Crystal & Case & Theory & Remark & s-channel spin population in the atom's projector augmented-wave sphere [electrons] & α minus β p-electron population in the atom's PAW sphere [electrons] & d spin density integrated over the atom's PAW sphere [electrons] \\
\hline
a-InGaZnO (In:Ga:Zn = 1:1:4) & Zn atom (neighbours O at 1.88, 1.89 and 1.91 Å; nearest metal Zn at 2.87 Å; 2.3 Å from the defect) at an O vacancy holding one H (charge 0; as H on metal; the missing O was bonded to 1 Ga and 2 Zn; nearest metals Ga at 1.9 Å, Zn at 2.0 Å, Zn at 2.3 Å, In at 2.8 Å and Zn at 3.5 Å) & r2SCAN & a learned potential made the glass; it may ionize in a larger cell; this form is never the stable one in HSE06 & 0.003 & 0.004 & 0.003 \\